Calculated properties

With r²SCAN, we obtain for Na substituting for Ca (next to 4 Ca and 12 Pt) in Ca3Pt8In (space group Cm) (1 in 9) a lattice constant a of 9.319 Å, a lattice constant b of 5.379 Å, a lattice constant c of 9.333 Å, a mean distance from the doped site to its 16 nearest neighbours of 3.190 Å and a change in volume per atom of -0.429 %.

With r²SCAN, we obtain for Fe6CoPt (space group P4/mmm, No. 123) a lattice constant a of 4.111 Å, a lattice constant c of 5.799 Å, a density of 9.981 g/cm³, a mean distance to the nearest neighbour of 2.496 Å and a mean distance from Co to its 8 nearest neighbours of 2.476 Å.

Calculations on a K_Sr center (12-fold site) in strontium pyrotantalate (space group Cmcm, No. 63) (1 out of 8) with r²SCAN yield a lattice constant a of 3.966 Å, a lattice constant b of 27.27 Å, a lattice constant c of 5.698 Å, a mean distance from the doped site to its 12 nearest neighbours of 2.827 Å and a change in volume per atom of -0.019 %.

With r²SCAN, we obtain for A15 V3Pt a lattice constant a of 4.784 Å. In experiments on V3Pt (Pm-3n), a = 4.814 Å (A15).

With r²SCAN, we obtain for a Zr_Sc center in Sc2Hf2Co3 (space group R-3m, No. 166) (1 out of 8) a lattice constant a of 4.406 Å, a lattice constant c of 21.12 Å, a mean distance from the doped site to its 7 nearest neighbours of 2.674 Å and a change in volume per atom of 0.440 %.

With r²SCAN, we obtain for P substituting for N (4-fold site) in Hf4N5 (space group I4/m) (1 in 20) a lattice constant a of 7.252 Å, a lattice constant c of 4.417 Å, a mean distance from the doped site to its 4 nearest neighbours of 2.437 Å and a change in volume per atom of 2.817 %.

With GGA-PBEsol, we obtain for a N_O center (next to 2 Cu and 2 Mg) in MgCu2O4 (space group Imma, No. 74) (x_N = 12.5%) a lattice constant a of 5.833 Å, a lattice constant b of 5.874 Å, a lattice constant c of 8.231 Å, a mean distance from the doped site to its 4 nearest neighbours of 2.013 Å and a change in volume per atom of 1.175 %.

With r²SCAN, we obtain for a Ge_C center (site 2 of 5) in Zr2Ta2MoC5 (space group Imm2, No. 44) (1 out of 15) a lattice constant a of 3.241 Å, a lattice constant b of 4.632 Å, a lattice constant c of 16.15 Å, a mean distance from the doped site to its 6 nearest neighbours of 2.524 Å and a change in volume per atom of 4.166 %.